Compound  Space group  Functional  Result  lab value
MgS₂O₇ (magnesium pyrosulfate)  P2₁2₁2₁  r2SCAN  density 2.52 g/cm³; energy above competing phases 27 meV/atom; cohesive energy 4.52 eV/atom  -
Fe3Ni6Zn  P21/m  r2SCAN  density 8.72 g/cm³; energy above competing phases 34 meV/atom; cohesive energy 4.45 eV/atom; states at Fermi level 0.59 per eV per atom  -
sulvanite-type copper tantalum telluride  -  r²SCAN+rVV10  density 7.12 g/cm³; energy above competing phases -70 meV/atom; cohesive energy 4.14 eV/atom  -
C15b Ni₅Zr  -  r2SCAN  density 8.70 g/cm³; energy above competing phases 0 meV/atom; cohesive energy 5.11 eV/atom; states at Fermi level 0.67 per eV per atom  -
GdSbO₄  C2/c  r2SCAN  density 7.43 g/cm³; energy above competing phases 39 meV/atom; cohesive energy 5.52 eV/atom  -
intermetallic CoPt₄  I4/mmm  r2SCAN  density 19.18 g/cm³; energy above competing phases 32 meV/atom; cohesive energy 5.55 eV/atom; states at Fermi level 1.04 per eV per atom  -
WBe12  I4/mmm  r2SCAN  density 4.47 g/cm³; energy above competing phases -30 meV/atom; cohesive energy 4.23 eV/atom; states at Fermi level 0.09 per eV per atom  -
BaZnGa  Imm2  r²SCAN+rVV10  density 5.92 g/cm³; energy above competing phases 37 meV/atom; cohesive energy 2.69 eV/atom; states at Fermi level 0.47 per eV per atom  -
RbCdGeAs2  P-1  r²SCAN+rVV10  density 5.12 g/cm³; energy above competing phases -31 meV/atom; cohesive energy 2.87 eV/atom  -
cerium molybdenum oxide CeMoO₄  C2/c  r2SCAN  density 6.33 g/cm³; energy above competing phases 51 meV/atom; cohesive energy 6.36 eV/atom; states at Fermi level 0.55 per eV per atom  -
manganese rhenium oxide Mn₃ReO₆  Pc  r2SCAN  density 6.91 g/cm³; energy above competing phases 102 meV/atom; states at Fermi level 0.05 per eV per atom  -
intermetallic TaCuGa  Cmcm  r2SCAN  density 12.27 g/cm³; energy above competing phases -6 meV/atom; cohesive energy 5.15 eV/atom; states at Fermi level 0.34 per eV per atom  -
europium indium oxide Eu₃InO  Pm-3m  r2SCAN  density 7.69 g/cm³; energy above competing phases -37 meV/atom; cohesive energy 3.91 eV/atom; states at Fermi level 1.86 per eV per atom  -
G-La2Si2O7  P21/c  r²SCAN+rVV10  density 4.76 g/cm³; energy above competing phases 16 meV/atom; cohesive energy 6.98 eV/atom  density 4.85 g/cm³ (monoclinic)
yttrium cobalt germanide Y₂CoGe₄  Amm2  r2SCAN  density 6.53 g/cm³; energy above competing phases 12 meV/atom; cohesive energy 4.72 eV/atom; states at Fermi level 0.44 per eV per atom  -
2H-copper aluminum oxide  P6₃/mmc  r2SCAN  density 5.14 g/cm³; energy above competing phases -27 meV/atom; cohesive energy 5.58 eV/atom  CuAlO2 (delafossite, R-3m): density 5.06 g/cm³
ZnNaRbP₂O₇  P2₁/c  r2SCAN  density 3.30 g/cm³; energy above competing phases -17 meV/atom; cohesive energy 4.87 eV/atom  -
cesium platinum germanide CsPtGe  P6₃/mmc  r2SCAN  density 7.24 g/cm³; energy above competing phases 133 meV/atom; cohesive energy 3.75 eV/atom; states at Fermi level 0.68 per eV per atom  -
tantalum nickel arsenide TaNiAs  Pnma  r2SCAN  density 12.41 g/cm³; energy above competing phases 36 meV/atom; cohesive energy 5.61 eV/atom; states at Fermi level 0.12 per eV per atom  -
iron niobium sulfide FeNb₃S₆  P6₃22  r2SCAN  density 4.90 g/cm³; energy above competing phases -21 meV/atom; cohesive energy 5.37 eV/atom; states at Fermi level 0.48 per eV per atom  density 4.98 g/cm³ (edgarite)
LaNiAs  P63/mmc  r2SCAN  density 7.34 g/cm³; cohesive energy 5.00 eV/atom; states at Fermi level 0.309 per eV per atom  -
CdCu₂GeTe₂Se₂  C2  r²SCAN+rVV10  density 5.92 g/cm³; energy above competing phases 21 meV/atom; cohesive energy 3.29 eV/atom  -
intermetallic Co₃Pd  P6₃/mmc  r2SCAN  density 9.89 g/cm³; energy above competing phases 24 meV/atom; cohesive energy 4.56 eV/atom; states at Fermi level 0.44 per eV per atom  -
LiYF₄ (YLF)  I4₁/a  r2SCAN  density 4.00 g/cm³; energy above competing phases -10 meV/atom; cohesive energy 5.59 eV/atom  density 3.99 g/cm³ (scheelite, 300 K)